{"compound": "hexagonal LiNbS₂", "space_group": "P-6m2, #187", "method": "DFT (PBEsol)", "lowest q = 0 optical phonon frequency ν_opt (minus sign if imaginary) [cm-1]": 207.8}
{"compound": "tetragonal MoRh₆Sn", "space_group": "P4/mmm, #123", "system": "(001) biaxial strain, ε = -1%", "method": "r2SCAN meta-GGA", "average DOS within approximately ±0.2 eV of the Fermi level [states/eV per atom]": 0.574, "strain energy Es [meV atom⁻¹]": 3.943, "mean in-plane stress σ∥ (positive = tensile) [GPa]": -4.255}
{"compound": "HgGeS", "space_group": "P3m1", "method": "DFT (PBEsol)", "remark": "doubtful: it includes the strain energy of another functional's geometry", "E_form [eV atom⁻¹]": -0.12}
{"compound": "tetragonal WC (tungsten monocarbide)", "space_group": "P4/nmm, #129", "system": "(100) biaxial strain, ε = +1.5%", "method": "r2SCAN meta-GGA", "c-axis lattice parameter [angstrom]": 4.626, "crystallographic density Dx [g/cc]": 15.22, "mean NN distance [angstrom]": 2.174, "shortest W nearest-neighbour distance [angstrom]": 2.174, "longest center-to-vertex distance in the W coordination polyhedron [angstrom]": 2.343, "strain component in the direction normal to (100) [%]": -1.060, "experimental value": "unstrained WC (α, hexagonal, P-6m2): density = 15.7 g/cm³ (293 K)"}
{"compound": "L12 Pt₃Ag", "space_group": "Pm-3m, #221", "system": "-0.5% strain applied along the [110] axis", "method": "WC", "remark": "doubtful", "average DOS within approximately ±0.2 eV of the Fermi level [states/eV per atom]": 0.944}
{"compound": "CaO6Cl2", "space_group": "C2/c", "system": "on the lattice of CaO6Br2", "method": "DD-r2SCANH", "calculated Eg [eV]": 9.23}
{"compound": "orthorhombic Fe₃Co₃Ni₂", "space_group": "Fmmm, #69", "method": "HSE06 hybrid DFT", "remark": "doubtful: it includes the strain energy of another functional's geometry", "E_form [eV atom⁻¹]": -0.10}
{"compound": "AgInSn", "space_group": "C2/m", "system": "-1% uniaxial strain along [001]", "method": "r2SCAN+SOC", "average DOS within approximately ±0.2 eV of the Fermi level [states/eV per atom]": 0.438}
{"compound": "rhombohedral CsSbTe₂", "space_group": "R3m, #160", "system": "sheared by +3.6% between the [0001] and [11-20] axes", "method": "DFT (PBEsol)", "remark": "doubtful", "hole effective mass mh* harmonically averaged over directions [mₑ]": 1.318}
{"compound": "CaPb2Te3", "space_group": "P-3m1", "method": "HSE06 hybrid DFT", "bulk modulus [GPa]": 41}
{"compound": "Ge7Si", "space_group": "P-4m2", "system": "-1.6% biaxial strain in the (001) plane", "method": "r2SCAN meta-GGA", "strain energy Es [meV atom⁻¹]": 5.754, "mean in-plane stress σ∥ (positive = tensile) [GPa]": -2.355}
{"compound": "monoclinic ordered SbGaS₀.₅Se₂.₅", "space_group": "Cm, #8", "system": "+1.5% strain applied along the [001] axis", "method": "rev-vdW-DF2", "atomic volume [A^3/atom]": 24.8}
{"compound": "tetragonal Be₃Hg₂S₃Te₂", "space_group": "I-4m2, #119", "method": "PET-MAD-S 1.6 (machine-learned potential)", "bulk modulus [GPa]": 64}
{"compound": "triclinic HgGaBr₄", "space_group": "P-1, #2", "method": "r2SCAN+rVV10", "atomic volume [A^3/atom]": 30.8}
{"compound": "orthorhombic RuCu₂Pt₂Pd₄", "space_group": "Imm2, #44", "method": "r2SCAN meta-GGA", "average DOS within approximately ±0.2 eV of the Fermi level [states/eV per atom]": 0.683, "spin polarisation in the vicinity of the Fermi level [%]": -1.01, "maximum spin magnetic moment on a single atom [μ_B]": 2.131}
{"compound": "orthorhombic VNiAs", "space_group": "Pnma, #62", "system": "+2% strain applied along the [100] axis", "method": "DFT (PBEsol)", "atomic volume [A^3/atom]": 12.7}
{"compound": "monoclinic MgAg₅", "space_group": "C2/m, #12", "method": "SevenNet-0 (machine-learned potential)", "lowest q = 0 optical phonon frequency ν_opt (minus sign if imaginary) [cm-1]": 71.90}
{"compound": "rutile nickel difluoride", "space_group": "P4₂/mnm, #136", "method": "r2SCAN meta-GGA", "net magnetic moment μ [Bohr magnetons per atom]": 0.00}
{"compound": "rhombohedral Ga₃Ge₂", "space_group": "R-3m, #166", "system": "constrained to the Ga₃Sn₂ lattice", "method": "r2SCAN meta-GGA", "average DOS within approximately ±0.2 eV of the Fermi level [states/eV per atom]": 0.477}
{"compound": "tetragonal MgAu₂SiS₄", "space_group": "I-42m, #121", "method": "N12", "atomic volume [A^3/atom]": 20.7}
{"compound": "trigonal SrPbV₂O₈", "space_group": "P-3, #147", "method": "PET-MAD-S 1.6+D3(BJ) (machine-learned potential)", "C44 [GPa]": 28.91, "Poisson's ratio νH in the Hill approximation": 0.215, "speed of sound (longitudinal, polycrystalline) [km s⁻¹]": 3.404, "isotropic aggregate VS [km s⁻¹]": 2.050, "elastic Debye temperature θD [K]": 273.4}
{"compound": "hexagonal ZrNi₂Zn₃", "space_group": "P6/mmm, #191", "method": "DFT-LDA", "atomic volume [A^3/atom]": 13.2}
{"compound": "B2 TiRu", "space_group": "Pm-3m, #221", "system": "+0.75% strain applied along the [111] axis", "method": "DFT (PBEsol)", "average DOS within approximately ±0.2 eV of the Fermi level [states/eV per atom]": 0.253, "Fermi-surface average of vF [10⁵ m/s]": 7.329, "strain energy Es [meV atom⁻¹]": 0.502, "σ (uniaxial, tension positive) [GPa]": 1.773}
{"compound": "Rh2RuAl4", "space_group": "R3m", "system": "+2% biaxial strain in the (0001) plane, other dimensions held", "method": "r2SCAN+rVV10", "strain energy Es [meV atom⁻¹]": 12.64, "mean in-plane stress σ∥ (positive = tensile) [GPa]": 6.672}